MnO(SeO4) (C2/c)
functional: r2SCAN+U
elastic modulus c44: 43.3 GPa
elastic modulus c55: 91.8 GPa
elastic modulus c66: 41.5 GPa
elastic modulus c15: 7.3 GPa
elastic modulus c25: 26.1 GPa
elastic modulus c35: -24.1 GPa

PtRhSnO6 (P42nm)
functional: r2SCAN meta-GGA
electron band mass: 9.30 m₀